Zr3CoNi2Al3 in P-62m, no. 189
functional: PET-OMat-S (machine-learned potential)
elastic stiffness constant C44: 80.58 GPa
Poisson's ratio (Voigt–Reuss–Hill average): 0.318
polycrystalline P-wave velocity: 5.769 km s⁻¹
polycrystalline transverse sound velocity: 2.982 km s⁻¹
ΘD (elastic): 394.9 K

YCu3Al2 in P6/mmm, neutral Y-on-Al antisite, 54-atom cell
functional: r2SCAN
average outward breathing displacement of the defect's nearest neighbours: 0.165 Å
maximum host-atom displacement: 0.166 Å

Cu3Ga3Se2Te4 in Cc, no. 9, phosphorus replacing selenium (site 1 of 2), 1 in 4
functional: HSE06
remark: doubtful: the k-mesh, or the interpolation on it, may be too coarse
calculated largest eigenvalue gap in the neighborhood of the Fermi level: 1.144 eV

MnRh6Cd3In2 in Cmmm, no. 65
functional: PET-OMat-S (machine-learned potential)
polycrystalline transverse sound velocity: 2.289 km s⁻¹
ΘD (elastic): 300.6 K

Ga2PAs, (0001) film, about 13 Å thick, with In for the outermost Ga
functional: PBEsol
E_vac − EF: 4.65 eV

MgLa3Zn4 in R-3m
functional: r2SCAN
average volume per atom: 24.6 Å³/atom

Hf2SnS2Se4 in P3m1, no. 156, arsenic replacing selenium (site 2 of 4), 1 in 16
functional: optB88-vdW
calculated energy gap between occupied and unoccupied states: 0.000 eV

Hf4Pd in I4/mmm, Mo substituting for Hf (13-fold site), 1 in 20
functional: PBEsol
energy of substitution: 1.09 eV

Ag7Cu in Cmmm, (100) surface, 15.5 Å film
functional: HSE06
E_vac − EF: 4.10 eV

Ba2V3O9 in P2_1, no. 4, strontium replacing barium (10-fold site), 1 in 4
functional: PBEsol
energy of substitution: 0.13 eV

CrRu3 in Imm2, no. 44
functional: r2SCAN
average volume per atom: 13.0 Å³/atom

VNi, (110) film, about 9 Å thick ({100} on the underlying cubic axes), with Pt for the outermost Ni
functional: HSE06
E_vac − EF: 4.85 eV

EuPd3 in Pm-3m, no. 221
functional: r2SCAN
near-Fermi-level density of states (DOS, window half-width ≈ 0.2 eV): 1.953 states/eV per atom
mean magnitude of the group velocity on the Fermi surface: 1.257 10⁵ m/s
spin polarization near the Fermi level: 78.50 %
largest on-site spin moment: 6.293 Bohr magnetons

Ta3NbV2C3 in Cm, no. 8, neutral tantalum vacancy (site 3 of 3), 27-atom cell, from the pure elements
functional: PBEsol
E_form: 5.19 eV

SbTeCl in P3m1, neutral Cl vacancy, 27-atom cell
functional: r²SCAN+D3(BJ)
remark: doubtful
net spin magnetic moment per cell: 0.500 Bohr magnetons
largest on-site spin moment: 0.069 Bohr magnetons

WVO4 in Pbcn, no. 60
functional: r2SCAN
remark: not the ground state
magnetic moment per atom: 0.50 μB per atom

MoSi3C4 in Pmm2, no. 25
functional: LDA
compression modulus: 227 GPa

MgTaPt2 in P4/mmm, no. 123, (110) surface plane, 12.1 Å film
functional: HISS+SOC
near-Fermi-level density of states (DOS, window half-width ≈ 0.2 eV): 0.455 states/eV per atom

Pb2Cd2SnSe5 in R-3m, no. 166, (11-20) surface plane, 4.2 Å film
functional: HSE06
calculated E_gap: 2.13 eV

Hf6NO in R-3, no. 148
functional: PBEsol
E_form: -1.22 eV/atom

Cr3Fe3GeAs2 in P31m
functional: PBEsol+DMFT
largest local d moment surviving at long times in the paramagnet: 2.327 Bohr magnetons
maximum instantaneous local moment of a d shell: 2.910 Bohr magnetons

CuHfNS in R-3m, (11-20) surface, 5.4 Å film
functional: HSE06
IP: 5.44 eV

La3Y2ScTe6 in C2/m, no. 12, neutral scandium antisite on the lanthanum site (site 1 of 2), 36-atom cell
functional: PBEsol
near-Fermi-level density of states (DOS, window half-width ≈ 0.4 eV): 0.707 states/eV per atom

Na2LaBiTe4 in P2/m, no. 10, strontium replacing lanthanum, 1 in 4
functional: optPBE-vdW
remark: doubtful: it includes the strain energy of another functional's geometry
energy of substitution: 1.34 eV

InSbF6 in C2/m, Pb substituting for In, 1 in 4
functional: r²SCAN-L
calculated largest eigenvalue gap in the neighborhood of the Fermi level: 2.781 eV
calculated energy gap between occupied and unoccupied states: 0.000 eV

YPt3Ga4 in P4/mmm, no. 123, neutral platinum vacancy (8-fold site), 32-atom cell, from the pure elements
functional: PBEsol
E_form: 2.05 eV

Cr3C2 in Cmcm, no. 63, (110) surface plane, 8.0 Å film
functional: PBEsol
E_vac − EF: 4.36 eV

Sc2N in P6_3mc, no. 186
functional: optB88-vdW
remark: doubtful: it includes the strain energy of another functional's geometry
E_form: -1.57 eV/atom

Sc6Zr3SO2 in C2/m, no. 12
functional: r2SCAN
compression modulus: 90 GPa

Fe2Al in P-3m1, no. 164
functional: MEAM (force field)
lowest ω_opt(Γ) (< 0 if imaginary): 130.5 cm⁻¹

GaAl5N5P in R3, no. 146, germanium replacing aluminum (site 1 of 3), 1 in 10
functional: MACE-MPA-0+D3(BJ) (machine-learned potential)
energy of substitution: 2.89 eV

Hf2Zr3Se7Te3 in P1, Sb substituting for Se (site 4 of 7), 1 in 14
functional: rVV10
near-Fermi-level density of states (DOS, window half-width ≈ 0.4 eV): 0.270 states/eV per atom